[r²SCAN] La8Sb5Te (space group I-4, tetragonal), lead on the antimony site (Pb_{Sb}) (site 2 of 2), 1 in 10: substitution energy = 1.2 eV
[optPBE-vdW] Zr4BTe4 (space group C2/m, monoclinic), selenium on the tellurium site (Se_{Te}) (4-fold site), 1 in 12 (remark: doubtful: it includes the strain energy of another functional's geometry): substitution energy = -0.8 eV
[r²SCAN] KCuF3 (space group Pm-3m), Al substituting for Cu, 1 in 7: substitution energy = -7.7 eV
[r2SCAN+rVV10] RbMgCrF6 (space group P312), Mn substituting for Cr, 1 in 6: substitution energy = 1.2 eV
[r²SCAN] CuAl2-type Ta2Ni (space group I4/mcm), Mg substituting for Ta, 1 in 16: substitution energy = 1.3 eV
[SevenNet-0 (machine-learned potential)] Ag5CaF8 (space group I-4, tetragonal), carbon on the fluorine site (C_{F}) (2-fold site), 1 in 16: substitution energy = 5.3 eV
[PET-OMat-S (machine-learned potential)] Sn2Ge2Se3Te (space group Pm), Bi substituting for Se (site 4 of 6), 1 in 12 (remark: doubtful: it includes the strain energy of another functional's geometry): substitution energy = 1.6 eV
[rVV10] MoWTa2Se8 (space group P3m1, trigonal), sulfur on the selenium site (S_{Se}) (site 1 of 8), 1 in 24: substitution energy = -0.7 eV
[PBEsol] Cu4AgLa2Ge3 (space group P-4m2, tetragonal), gallium on the germanium site (Ga_{Ge}) (4-fold site), 1 in 12: substitution energy = 0.2 eV
[r²SCAN] AlCoMn2 (space group F-43m, cubic), zinc on the manganese site (Zn_{Mn}) (next to 4 Co and 4 Mn), 1 in 16: substitution energy = 0.1 eV
[PET-OMat-S (machine-learned potential)] L12 Cu3Pd (space group Pm-3m, cubic), niobium on the palladium site (Nb_{Pd}), 1 in 8: substitution energy = 1.6 eV
[r²SCAN] SnAg2SbTe4 (space group P2/m, monoclinic), lead on the antimony site (Pb_{Sb}), 1 in 4: substitution energy = -0.6 eV
[r²SCAN] Pb8SSe6Te (space group Cmmm, orthorhombic), antimony on the selenium site (Sb_{Se}) (site 2 of 2), 1 in 12: substitution energy = 2.0 eV
[HSE06] Mo2Zn3O9 (space group P2_1/m, monoclinic), bismuth on the zinc site (Bi_{Zn}) (site 2 of 3), 1 in 6: substitution energy = 2.7 eV
[PBEsol] VNbTa2N4 (space group P-6m2, hexagonal), carbon on the nitrogen site (C_{N}) (next to 3 Ta and 3 V), 1 in 16: substitution energy = 1.9 eV
[BEEF-vdW] L12 PtFe3 (space group Pm-3m, cubic), palladium on the platinum site (Pd_{Pt}), 1 in 8 (remark: doubtful: it includes the strain energy of another functional's geometry): substitution energy = 0.6 eV
[rVV10] TiP2O6F2 (space group P-3, trigonal), germanium on the phosphorus site (Ge_{P}), 1 in 6: substitution energy = 4.4 eV
[r2SCAN+SOC] MoSc2Si2 (space group P4/mbm, tetragonal), tantalum on the scandium site (Ta_{Sc}), 1 in 12 (remark: doubtful: it includes the strain energy of another functional's geometry): substitution energy = 0.2 eV
[r2SCAN+SOC] WSi5C6 (space group P2, monoclinic), phosphorus on the carbon site (P_{C}) (next to 3 Si and 1 W), 1 in 12 (remark: doubtful: it includes the strain energy of another functional's geometry): substitution energy = 1.0 eV
[r2SCAN+rVV10] SrPtZn (space group P-6m2), Hg substituting for Zn, 1 in 8: substitution energy = 0.3 eV
[PBEsol] Ca3SiO (space group Imma, orthorhombic), tantalum on the calcium site (Ta_{Ca}) (10-fold site), 1 in 18 (remark: doubtful): substitution energy = 3.6 eV
[PBEsol] Ga6P2As3Sb (space group Pmm2, orthorhombic), magnesium on the gallium site (Mg_{Ga}) (site 1 of 4), 1 in 12 (remark: doubtful): substitution energy = 0.3 eV
[LDA] CaNi3Si2 (space group P6/mmm), Zn substituting for Si, 1 in 12 (remark: doubtful: it includes the strain energy of another functional's geometry): substitution energy = 0.7 eV
[PBEsol] ordered Mg0.375Zn0.625O (space group R3m, rhombohedral), antimony on the magnesium site (Sb_{Mg}) (site 3 of 3), 1 in 9: substitution energy = 5.6 eV